DFT results

Cr2O3(0001) (R-3c)/Bi2Te3(0001) (R-3m) by r2SCAN+rVV10 → work of separation 0.42 J/m², shortest distance across 2.80 Å, interface dipole -0.02 eV
Cu(111) on GeO2(101) (rutile structure) by r2SCAN+rVV10 (remark: this method failed a lab check: a work of adhesion's change between two substrates) → work of separation 1.50 J/m², work of adhesion (at most twice the metal's surface energy) 1.50 J/m², contact angle 101 degrees